Within RPBE + dilute-defect thermodynamics, WSi2 (I4/mmm, No. 139) (0.2 at.% excess Si) (remark: the same calculation in r2SCAN missed its lab check on diffusion in compounds; a lower path may exist; may not be converged with the cell's size) is found to have a Q_eff ⊥ c (300 °C, Si antisite-vacancy pair, formation + migration) of 5.06 eV, a Q_eff for basal-plane diffusion via divacancies at 300 °C, E_f + Em of 6.12 eV and an effective activation energy of diffusion perpendicular to the c axis at 300 °C, W interstitial mechanism, formation and migration included of 12.26 eV.